Computed values

We ran DFT (PBEsol) on the band of the antisymmetric Si-O stretch of O bonded to two Si (one mode per cell) at the reacting site after the step O-H* + SiMe3(NMe2) → O-SiMe3* + HNMe2 on α-cristobalite SiO2(101) surface with 4.9 single silanol groups per nm² (1.6 nm² cell) (remark: not checked against measurements; the product may have lower forms; rough, from few k-points) and found that its infrared intensity (per cell, summed over both in-plane directions) is 40 km/mol.